First-principles data

crystal & symmetry & case & method & reduction potential vs. Al [V] & Q$_{red}$ (first step, Al uptake) [mAh/g] \\
\hline
Ge$_2$Hf$_3$O$_{12}$Si & C2/c & metal: Al & DFT-r2SCAN & 1.37 & 238 \\